First-principles data

We ran r2SCAN + a Boltzmann size-effect model on B4Co2Mo in Immm ((110)-oriented single crystal, current direction [1-10], completely diffuse boundary scattering at the surfaces) (remark: not checked against measurements; its bulk resistivity comes from a calculation that missed its lab check) and found that its resistivity of a 5 nm wide square wire at 295 K is 34.8 μΩ cm, its resistivity of a 10 nm wide square wire at 295 K is 22.1 μΩ cm and its resistivity of a 20 nm wide square wire at 295 K is 15.7 μΩ cm.
When B4Ta3 in Immm ((100)-oriented single crystal, current direction [010], completely diffuse boundary scattering at the surfaces) is calculated with r2SCAN + a Boltzmann size-effect model (remark: not checked against measurements; its bulk resistivity comes from a calculation that missed its lab check), the resistivity of a 5 nm wide square wire at 295 K is 35.7 μΩ cm, the resistivity of a 10 nm wide square wire at 295 K is 22.6 μΩ cm and the resistivity of a 20 nm wide square wire at 295 K is 16.0 μΩ cm.